r2SCAN+U+rVV10 run on VCoKCl6 [C2, No. 5] finished: electrons per atom (filled shells, K 3p) = 6.0, band centre from the valence band top (filled shells, K 3p) = -12.06 eV, electrons per atom (filled shells, Co 3d) = 7.2, band centre from the valence band top (filled shells, Co 3d) = -3.26 eV, electrons per atom (filled shells, V 3d) = 3.4, band centre from the valence band top (filled shells, V 3d) = -1.87 eV
r2SCAN+rVV10 run on C13H12HgN8 [P-1, No. 2] finished: electrons per atom (filled shells, Hg 5d) = 9.9, band centre from the valence band top (filled shells, Hg 5d) = -5.52 eV, electrons per atom (filled shells, C 2p) = 2.8, band centre from the valence band top (filled shells, C 2p) = -5.22 eV, electrons per atom (filled shells, N 2p) = 3.3, band centre from the valence band top (filled shells, N 2p) = -4.54 eV
r²SCAN run on Rh4TiMg3 [R-3m, No. 166] finished: electrons per atom (filled shells, Ti 3d) = 2.7, band centre from the Fermi level (filled shells, Ti 3d) = -2.58 eV, electrons per atom (filled shells, Rh 4d) = 8.7, band centre from the Fermi level (filled shells, Rh 4d) = -2.32 eV
r²SCAN run on Sc2NbRu3 [Cmmm] finished: electrons per atom (filled shells, Sc 3d) = 1.8, band centre from the Fermi level (filled shells, Sc 3d) = -2.07 eV, electrons per atom (filled shells, Nb 4d) = 4.0, band centre from the Fermi level (filled shells, Nb 4d) = -2.94 eV, electrons per atom (filled shells, Ru 4d) = 7.4, band centre from the Fermi level (filled shells, Ru 4d) = -2.27 eV
r²SCAN run on Pt4NiCa2Si3 [P-4m2, No. 115] finished: electrons per atom (filled shells, Ni 3d) = 8.9, band centre from the Fermi level (filled shells, Ni 3d) = -1.52 eV, electrons per atom (filled shells, Pt 5d) = 9.1, band centre from the Fermi level (filled shells, Pt 5d) = -4.29 eV, electrons per atom (filled shells, Si 3p) = 3.1, band centre from the Fermi level (filled shells, Si 3p) = -4.18 eV
r²SCAN run on Sr3Ag2In7 [R-3m] finished: electrons per atom (filled shells, Ag 4d) = 9.8, band centre from the Fermi level (filled shells, Ag 4d) = -5.17 eV, electrons per atom (filled shells, In 5s) = 1.2, band centre from the Fermi level (filled shells, In 5s) = -5.48 eV, electrons per atom (filled shells, In 5p) = 2.5, band centre from the Fermi level (filled shells, In 5p) = -2.66 eV
r2SCAN+U+rVV10 run on KNiFe2Cl8 [C2/m] finished: electrons per atom (filled shells, K 3p) = 6.0, band centre from the Fermi level (filled shells, K 3p) = -12.89 eV, electrons per atom (filled shells, Ni 3d) = 8.3, band centre from the Fermi level (filled shells, Ni 3d) = -4.47 eV, electrons per atom (filled shells, Fe 3d) = 6.0, band centre from the Fermi level (filled shells, Fe 3d) = -5.51 eV
r2SCAN+rVV10 run on Pd2LaBaSb2 [P-3m1, No. 164] finished: electrons per atom (filled shells, Ba 5p) = 6.0, band centre from the Fermi level (filled shells, Ba 5p) = -13.37 eV, electrons per atom (filled shells, La 5d) = 1.9, band centre from the Fermi level (filled shells, La 5d) = -2.28 eV, electrons per atom (filled shells, La 4f) = 0.2, band centre from the Fermi level (filled shells, La 4f) = -1.47 eV
r2SCAN+U run on NpPbLi2Cl8 [P-1, No. 2] finished: electrons per atom (filled shells, Cl 3p) = 5.4, band centre from the valence band top (filled shells, Cl 3p) = -1.85 eV
r²SCAN run on NbCsB2O6 [Pmn21, No. 31] finished: electrons per atom (filled shells, O 2p) = 4.9, band centre from the valence band top (filled shells, O 2p) = -2.54 eV
r²SCAN run on EuNaRb2F6 [I4/m, No. 87] finished: electrons per atom (filled shells, F 2p) = 5.7, band centre from the valence band top (filled shells, F 2p) = -2.68 eV
r²SCAN run on Ru2NiScC [P4/mmm, No. 123] finished: electrons per atom (filled shells, Sc 3d) = 1.8, band centre from the Fermi level (filled shells, Sc 3d) = -2.51 eV, electrons per atom (filled shells, Ni 3d) = 8.7, band centre from the Fermi level (filled shells, Ni 3d) = -2.45 eV, electrons per atom (filled shells, Ru 4d) = 7.2, band centre from the Fermi level (filled shells, Ru 4d) = -2.64 eV
r2SCAN+U run on MgCrVO4 [Imma] finished: electrons per atom (filled shells, Cr 3d) = 4.1, band centre from the valence band top (filled shells, Cr 3d) = -3.05 eV, electrons per atom (filled shells, V 3d) = 3.1, band centre from the valence band top (filled shells, V 3d) = -2.45 eV, electrons per atom (filled shells, O 2p) = 5.2, band centre from the valence band top (filled shells, O 2p) = -4.46 eV
r²SCAN run on ScPd6Sn2 [C2/m] finished: electrons per atom (filled shells, Sn 5p) = 2.8, band centre from the Fermi level (filled shells, Sn 5p) = -3.85 eV
r²SCAN run on SnSr3Br4F4 [P4mm, No. 99] finished: electrons per atom (filled shells, Sn 5s) = 1.9, band centre from the valence band top (filled shells, Sn 5s) = -4.27 eV, electrons per atom (filled shells, Sn 5p) = 0.9, band centre from the valence band top (filled shells, Sn 5p) = -3.51 eV, electrons per atom (filled shells, Br 4p) = 5.7, band centre from the valence band top (filled shells, Br 4p) = -1.63 eV
r²SCAN run on Ti6Ir5Ge [C2/m] finished: electrons per atom (filled shells, Ge 4p) = 3.2, band centre from the Fermi level (filled shells, Ge 4p) = -3.96 eV
r²SCAN run on Rh3TiLa2Ge4 [P-4m2, No. 115] finished: electrons per atom (filled shells, Rh 4d) = 8.4, band centre from the Fermi level (filled shells, Rh 4d) = -2.60 eV, electrons per atom (filled shells, Ge 4s) = 1.4, band centre from the Fermi level (filled shells, Ge 4s) = -8.90 eV, electrons per atom (filled shells, Ge 4p) = 2.8, band centre from the Fermi level (filled shells, Ge 4p) = -3.04 eV
r2SCAN+rVV10 run on (NH4)2Pt(C2O4)2·2H2O [P21/c, No. 14] finished: electrons per atom (filled shells, C 2p) = 1.9, band centre from the valence band top (filled shells, C 2p) = -7.25 eV, electrons per atom (filled shells, O 2p) = 4.7, band centre from the valence band top (filled shells, O 2p) = -4.30 eV
r2SCAN+rVV10 run on HfInCuTe3 [Pnma, No. 62] finished: electrons per atom (filled shells, Cu 3d) = 9.8, band centre from the valence band top (filled shells, Cu 3d) = -3.06 eV, electrons per atom (filled shells, In 5s) = 1.8, band centre from the valence band top (filled shells, In 5s) = -4.09 eV, electrons per atom (filled shells, In 5p) = 1.2, electrons per atom (filled shells, Hf 5d) = 2.9
r2SCAN+rVV10 run on CsRb2YCl6 [P21/c] finished: electrons per atom (filled shells, Cs 5p) = 6.0, band centre from the valence band top (filled shells, Cs 5p) = -5.91 eV, electrons per atom (filled shells, Rb 4p) = 6.0, band centre from the valence band top (filled shells, Rb 4p) = -8.35 eV, electrons per atom (filled shells, Y 4d) = 1.6, electrons per atom (filled shells, Cl 3p) = 5.6
r²SCAN run on GaPtPd [Pnma, No. 62] finished: electrons per atom (filled shells, Ga 4p) = 2.1, band centre from the Fermi level (filled shells, Ga 4p) = -4.25 eV
r2SCAN+rVV10 run on C2H6Ag2N12 [C2/c] finished: electrons per atom (filled shells, H 1s) = 0.5, band centre from the valence band top (filled shells, H 1s) = -7.50 eV
r²SCAN run on Pb2SO4F2 [C2/c, No. 15] finished: electrons per atom (filled shells, O 2p) = 4.9, band centre from the valence band top (filled shells, O 2p) = -3.36 eV, electrons per atom (filled shells, F 2p) = 5.6, band centre from the valence band top (filled shells, F 2p) = -3.50 eV
r²SCAN run on InPd7P2 [I4/mmm, No. 139] finished: electrons per atom (filled shells, P 3p) = 3.5, band centre from the Fermi level (filled shells, P 3p) = -5.43 eV
r2SCAN+rVV10 run on Ca4Bi2O [I4/mmm] finished: electrons per atom (filled shells, Bi 6s) = 1.8, band centre from the valence band top (filled shells, Bi 6s) = -10.14 eV, electrons per atom (filled shells, Bi 6p) = 5.0, band centre from the valence band top (filled shells, Bi 6p) = -1.55 eV, electrons per atom (filled shells, O 2p) = 5.4, band centre from the valence band top (filled shells, O 2p) = -3.99 eV
r2SCAN+rVV10 run on SrBa4Br10 [I4/m, No. 87] finished: electrons per atom (filled shells, Ba 5p) = 6.0, band centre from the valence band top (filled shells, Ba 5p) = -11.14 eV, electrons per atom (filled shells, Br 4p) = 5.8, band centre from the valence band top (filled shells, Br 4p) = -1.16 eV
r²SCAN run on PdNiHf [Amm2, No. 38] finished: electrons per atom (filled shells, Hf 5d) = 3.0, band centre from the Fermi level (filled shells, Hf 5d) = -2.94 eV, electrons per atom (filled shells, Ni 3d) = 8.9, band centre from the Fermi level (filled shells, Ni 3d) = -1.83 eV, electrons per atom (filled shells, Pd 4d) = 9.2, band centre from the Fermi level (filled shells, Pd 4d) = -4.03 eV
r²SCAN run on Ga3PtBa [I4mm, No. 107] finished: electrons per atom (filled shells, Ba 5p) = 5.9, band centre from the Fermi level (filled shells, Ba 5p) = -13.21 eV, electrons per atom (filled shells, Pt 5d) = 9.1, band centre from the Fermi level (filled shells, Pt 5d) = -3.28 eV, electrons per atom (filled shells, Ga 4s) = 1.3, band centre from the Fermi level (filled shells, Ga 4s) = -6.05 eV
r²SCAN run on Li2Si [R-3m, No. 166] finished: electrons per atom (filled shells, Si 3p) = 3.6, band centre from the Fermi level (filled shells, Si 3p) = -2.31 eV
r²SCAN run on IrBaH5 [Pna21, No. 33] finished: electrons per atom (filled shells, Ba 5p) = 6.0, band centre from the valence band top (filled shells, Ba 5p) = -11.79 eV, electrons per atom (filled shells, Ir 5d) = 8.1, band centre from the valence band top (filled shells, Ir 5d) = -1.62 eV, electrons per atom (filled shells, H 1s) = 1.3, band centre from the valence band top (filled shells, H 1s) = -3.22 eV
r²SCAN run on Nb3MnIr4 [Pmma] finished: electrons per atom (filled shells, Nb 4d) = 4.2, band centre from the Fermi level (filled shells, Nb 4d) = -2.96 eV, electrons per atom (filled shells, Mn 3d) = 5.5, band centre from the Fermi level (filled shells, Mn 3d) = -3.04 eV, electrons per atom (filled shells, Ir 5d) = 7.9, band centre from the Fermi level (filled shells, Ir 5d) = -3.32 eV
r²SCAN run on Al2Ir2Co3Ti [P-4m2, No. 115] finished: electrons per atom (filled shells, Al 3p) = 2.5, band centre from the Fermi level (filled shells, Al 3p) = -4.23 eV